According to r²SCAN+rVV10, the reaction SiH3Cl(g) → SiH3* + Cl* (dissociative adsorption) at the two atoms of one dimer (bare Si and bare Si) on otherwise H-covered Si(001)-2×1 (2.36 nm² cell) has a length of the newly formed Si-Si bond in the product of 2.34 angstrom and a r(Cl-Si), bond formed, in the product geometry of 2.09 angstrom.